DFT-r2SCAN gives Ca$_{4}$O$_{3}$S in I$\bar{4}$2m, tetragonal (at 12 GPa) a minimum optical phonon frequency ω$_{min}$ at the Γ point (imaginary modes negative) of 171.0 cm⁻¹, an ε$_{∞}$ (isotropic average) of 3.854, a direction-averaged n(0) of 1.963 and a Δn (n$_{e}$ − n$_{o}$) of -0.064.
PET-OMat-S (machine-learned potential) gives La3SbBiAs in C2/c a volume per atom of 33.9 Å³/atom.
DFT-PBEsol gives Ca2IrH5 in I4mm a minimum optical phonon frequency ω$_{min}$ at the Γ point (imaginary modes negative) of 151.9 cm⁻¹.
DFT (LDA) predicts that Sr$_{4}$Sc$_{4}$In$_{3}$Ga in I4mm, tetragonal has a density of states within about 0.4 eV of the Fermi energy of 0.803 states/eV per atom.